Computed values

## LaLuSe3 (Cmcm)
DFT (r2SCAN) results
density: 6.82 g/cm³
energy above competing phases: -6 meV/atom
cohesive energy: 5.40 eV/atom

## Rb4HfO4 (P-421c)
hybrid DFT (HSE06) results
theoretical least direct gap: 4.48 eV